Simulation summary

crystal & space group & functional & electron polaron coupling constant α & electron-polaron binding energy E$_{b}$ [meV] & polaronic electron mass [m0] & hole Fröhlich parameter α$_{h}$ & hole polaron stabilization energy [meV] & average energy of the polar longitudinal-optic modes [meV] \\
\hline
rhombohedral NaGaO$_{2}$ & R-3m, no. 166 & DFT-r2SCAN & 1.57 & 120 & 0.44 & 3.99 & 314 & 75 \\